DFT results

| Compound | Symmetry | Case | Functional | Volume per atom [Å³/atom] |
|---|---|---|---|---|
| trigonal PtIr2Si2 | P-3m1, No. 164 | - | PBEsol | 14 |
| tetragonal Sc2ZnSb4 | P-4m2, No. 115 | under biaxial strain of -1.6% in the (001) plane | PET-MAD-S 1.6 (machine-learned potential) | 24 |
| orthorhombic NbNi2Al8 | Immm, No. 71 | under biaxial strain of +1.5% in the (100) plane | r2SCAN | 15 |
| triclinic In7N3Sb2As2 | P1, No. 1 | pressure: 0.5 GPa | PET-MAD-S 1.6 (machine-learned potential) | 23 |
| Sn2Ge13Si | P3m1 | - | GFN1-xTB (tight binding) | 25 |
| rhombohedral LiTaS3 | R3c, No. 161 | - | MACE-MPA-0 (machine-learned potential) | 20 |
| tetragonal Co3Pt | I4/mmm, No. 139 | -3% axial strain in the [001] direction | MACE-MPA-0 (machine-learned potential) | 12 |
| monoclinic C8H6Se2 | P2_1/c, No. 14 | - | r²SCAN+D3(BJ) | 12 |